Q: What does PBEsol give for Ge2 Si3 Sn1 (space group #156) (biaxial ε∥ = +2.4%, (10-10) plane)?
A: The volume is 24 Å³ per atom.